rev-vdW-DF2 run on TiGeO3 [R-3, rhombohedral] finished: mass per unit volume = 3.93 g/cm3, formation energy ΔEcp relative to the most competing phases = 42 meV atom⁻¹
rev-vdW-DF2 run on Li2PbZn3Cl12 [P2/m, monoclinic] finished: mass per unit volume = 3.24 g/cm3, formation energy ΔEcp relative to the most competing phases = 37 meV atom⁻¹
r²SCAN+rVV10 run on Cs2IBr [Pmma] finished: mass per unit volume = 4.58 g/cm3, formation energy ΔEcp relative to the most competing phases = 11 meV atom⁻¹, E_coh per atom = 3.04 eV/atom
r²SCAN+rVV10 run on MnOBr [Pmmn, orthorhombic] finished: mass per unit volume = 4.73 g/cm3, formation energy ΔEcp relative to the most competing phases = 76 meV atom⁻¹, E_coh per atom = 4.17 eV/atom, D(EF) = 0.32 per eV per atom
r²SCAN+rVV10 run on D022 Pd3In finished: mass per unit volume = 11.43 g/cm3, formation energy ΔEcp relative to the most competing phases = 6 meV atom⁻¹, E_coh per atom = 4.50 eV/atom, D(EF) = 0.34 per eV per atom
r²SCAN+rVV10 run on PbGd2I2 [P-3m1] finished: mass per unit volume = 7.08 g/cm3, formation energy ΔEcp relative to the most competing phases = -34 meV atom⁻¹, E_coh per atom = 4.13 eV/atom
r²SCAN run on Ba3Tb8CdPd4O20 [P4/n] finished: mass per unit volume = 8.42 g/cm3
r²SCAN run on Os4AlSi3 [I4/mmm, tetragonal] finished: mass per unit volume = 14.17 g/cm3, formation energy ΔEcp relative to the most competing phases = 9 meV atom⁻¹, E_coh per atom = 6.67 eV/atom, D(EF) = 0.30 per eV per atom
r²SCAN run on NaScS2 [R-3m, rhombohedral] finished: mass per unit volume = 2.73 g/cm3, formation energy ΔEcp relative to the most competing phases = -168 meV atom⁻¹, E_coh per atom = 4.77 eV/atom
r²SCAN run on AgAl5S8 [F-43m, cubic] finished: mass per unit volume = 3.20 g/cm3, formation energy ΔEcp relative to the most competing phases = 27 meV atom⁻¹, E_coh per atom = 4.30 eV/atom [experiment: Ag0.5Al2.5S4 (alloy, spinel, Fd-3m): density 3.26 g/cm³ (X-ray density)]
r²SCAN run on Sb3O4Cl [P4/mmm] finished: mass per unit volume = 6.02 g/cm3, E_coh per atom = 3.74 eV/atom
GGA-PBE run on LaZrPt [I4/mmm, tetragonal] finished: mass per unit volume = 9.33 g/cm3, formation energy ΔEcp relative to the most competing phases = 86 meV atom⁻¹, E_coh per atom = 6.04 eV/atom, D(EF) = 1.34 per eV per atom
r²SCAN run on lanthanum borate [Pnma, orthorhombic] finished: mass per unit volume = 5.30 g/cm3, formation energy ΔEcp relative to the most competing phases = -69 meV atom⁻¹, E_coh per atom = 7.07 eV/atom [experiment: LaBO3 (high-temperature monoclinic, P21/m): density 5.06 g/cm³ (directly measured density)]
r²SCAN run on NaLa5H5S4 [R3m, rhombohedral] finished: mass per unit volume = 4.71 g/cm3, E_coh per atom = 4.49 eV/atom, D(EF) = 0.142 per eV per atom
r²SCAN run on Ca2PN3 [Cmc2_1, orthorhombic] finished: mass per unit volume = 3.08 g/cm3, E_coh per atom = 4.88 eV/atom
r²SCAN run on Re2Pd2Ag [P-3m1, trigonal] finished: mass per unit volume = 15.16 g/cm3, formation energy ΔEcp relative to the most competing phases = 43 meV atom⁻¹, E_coh per atom = 5.25 eV/atom, D(EF) = 0.83 per eV per atom
optB88-vdW run on 2H-SnS2 [P-3m1] finished: mass per unit volume = 4.31 g/cm3 [experiment: density 4.49 g/cm³]
GGA-PBE run on niobium trisulfide-V finished: mass per unit volume = 3.83 g/cm3, formation energy ΔEcp relative to the most competing phases = 43 meV atom⁻¹, E_coh per atom = 4.82 eV/atom, D(EF) = 0.29 per eV per atom [experiment: NbS3 (distorted ZrSe3 type, P-1): density 4.143 g/cm³]
r²SCAN+rVV10 run on KBi2CuTe4 [P2/m, monoclinic] finished: mass per unit volume = 6.49 g/cm3, formation energy ΔEcp relative to the most competing phases = 35 meV atom⁻¹, E_coh per atom = 2.95 eV/atom
r²SCAN run on ErOsSi [P-62m, hexagonal] finished: mass per unit volume = 12.55 g/cm3, formation energy ΔEcp relative to the most competing phases = 49 meV atom⁻¹, D(EF) = 0.28 per eV per atom
r²SCAN+rVV10 run on LaNiSi [Cmce] finished: mass per unit volume = 6.07 g/cm3, formation energy ΔEcp relative to the most competing phases = -37 meV atom⁻¹, E_coh per atom = 5.41 eV/atom, D(EF) = 0.37 per eV per atom
r²SCAN+rVV10 run on Sn2SiO4 [Ima2, orthorhombic] finished: mass per unit volume = 4.53 g/cm3, formation energy ΔEcp relative to the most competing phases = 88 meV atom⁻¹, E_coh per atom = 5.36 eV/atom
r²SCAN run on TmCuIn [P-62m, hexagonal] finished: mass per unit volume = 9.53 g/cm3, formation energy ΔEcp relative to the most competing phases = 7 meV atom⁻¹, D(EF) = 0.39 per eV per atom
r²SCAN run on potassium lanthanum fluoride [P4/mmm, tetragonal] finished: mass per unit volume = 4.11 g/cm3, formation energy ΔEcp relative to the most competing phases = 18 meV atom⁻¹, E_coh per atom = 5.38 eV/atom
r²SCAN run on Ta2Sb [P4/nmm, tetragonal] finished: mass per unit volume = 12.41 g/cm3, formation energy ΔEcp relative to the most competing phases = 63 meV atom⁻¹, E_coh per atom = 6.27 eV/atom, D(EF) = 0.37 per eV per atom
r²SCAN run on BaPdP [P6_3/mmc, hexagonal] finished: mass per unit volume = 6.23 g/cm3, formation energy ΔEcp relative to the most competing phases = 32 meV atom⁻¹, E_coh per atom = 4.25 eV/atom, D(EF) = 0.50 per eV per atom
r²SCAN run on Cs2Zr11NbTe8 [Cmmm, orthorhombic] finished: mass per unit volume = 5.87 g/cm3, formation energy ΔEcp relative to the most competing phases = -7 meV atom⁻¹, E_coh per atom = 4.90 eV/atom, D(EF) = 0.47 per eV per atom
r²SCAN run on UCo2Ge2 [I4/mmm, tetragonal] finished: mass per unit volume = 10.39 g/cm3, formation energy ΔEcp relative to the most competing phases = -89 meV atom⁻¹, E_coh per atom = 4.94 eV/atom, D(EF) = 0.49 per eV per atom
r²SCAN+rVV10 run on K3BP2 [Immm, orthorhombic] finished: mass per unit volume = 1.82 g/cm3, formation energy ΔEcp relative to the most competing phases = 17 meV atom⁻¹, E_coh per atom = 3.22 eV/atom [experiment: K3BP2 (monoclinic): density 1.802 g/cm³ (single crystal, X-ray density)]
vdW-DF-cx run on Hf2Br6Cl [C2/m] finished: mass per unit volume = 5.31 g/cm3, formation energy ΔEcp relative to the most competing phases = 27 meV atom⁻¹
r²SCAN run on LaThAl3 [Cmcm] finished: mass per unit volume = 5.72 g/cm3, formation energy ΔEcp relative to the most competing phases = 42 meV atom⁻¹, E_coh per atom = 4.57 eV/atom, D(EF) = 0.47 per eV per atom
r²SCAN+rVV10 run on thallium(I) carbonate [C2/m, monoclinic] finished: mass per unit volume = 7.60 g/cm3, formation energy ΔEcp relative to the most competing phases = -170 meV atom⁻¹, E_coh per atom = 4.74 eV/atom [experiment: density 7.11 g/cm³ (monoclinic, 298 K)]